Computed values

formula  space group  system  method  result
MgSb2S4  R-3m, #166  -  r2SCAN+rVV10  net magnetic moment μ 0.0 Bohr magnetons per atom
Pd4Au6Po4Te7  C2/m, #12  NSP calculation  r2SCAN+rVV10  V/N 24 Å³/atom
Li2InAl  F-43m  (210) surface  DFT-r2SCAN  vacuum work function 3.8 eV
CuB4As3S2  I-4m2, #119  temperature: 300  Boltzmann equation in r2SCAN  directionally averaged lattice thermal conductivity κL at 300 K from the r2SCAN phonon BTE 25.07 W/m-K; lattice thermal conductivity along the least conductive direction at 300 K (r2SCAN) 10.77 W/m-K; ratio of the largest to the smallest principal lattice thermal conductivity at 300 K calculated with r2SCAN 3; mean phonon Γ/ω (r2SCAN, 300 K) 0.8 %; wave-like tunneling fraction of the lattice thermal conductivity at 300 K from the Boltzmann transport equation with r2SCAN 0.80 %